Within HSE06, an O vacancy near the interface of amorphous Al2O3 on amorphous InGa3Zn2O8 (5.0 Å into the amorphous InGa3Zn2O8 from interface 1, at a site bonded to 2 Ga + 2 Zn) (remark: one site in one model; a metastable level; the glass itself may hold the carrier; includes a wider rearrangement of the stack; this method missed its lab check; includes rebonding) is found to have a vertical transition level relative to the a-InGa3Zn2O8 valence band maximum, q = +1 → 0 of 3.18 eV, a reorganization energy in the final charge state, q = +1 → 0 of 1.12 eV, a vertical transition level relative to the a-InGa3Zn2O8 valence band maximum, q = 0 → +1 of 0.67 eV, a reorganization energy in the final charge state, q = 0 → +1 of 1.39 eV and a mass-weighted displacement ΔQ between charge states +1 and 0 of 6.5 amu^½ Å.
an O vacancy near the interface of amorphous HfO2 on amorphous InGa3Zn2O8 (2.0 Å into the amorphous HfO2 from interface 1, at a site bonded to 3 Hf + 1 Zn) was studied in HSE06 (remark: one site in one model; one charge is only metastable; includes a wider rearrangement of the stack; a charge may be bound only by the small cell; a lower structure may be missing; this method missed its lab check; includes rebonding), where its vertical transition level relative to the a-InGa3Zn2O8 valence band maximum, q = +1 → +2 equals 3.14 eV, its reorganization energy in the final charge state, q = +1 → +2 equals 2.10 eV and its mass-weighted displacement ΔQ between charge states +2 and +1 equals 17.5 amu^½ Å.